Calculated properties

## L10 NiPt in P4/mmm
DFT-PBE results
remark: doubtful: the cell and its end members may not have kept one structure
energy of mixing from Ni and Pt in the Fm-3m structure: -97.63 meV/atom